The band of the Si-O stretch of OH bonded to Hf and Si (one mode per cell) at the reacting site before the step O-HfCl3* + H2O → O-HfCl2(OH)* + HCl (earlier: HfCl4 binds at O-H and loses Cl as HCl) on α-cristobalite SiO2(101) surface with 4.9 single silanol groups per nm² (computational cell 1.6 nm² in area) was studied in rev-vdW-DF2, where its mean length of the stretching bonds equals 1.688 Å.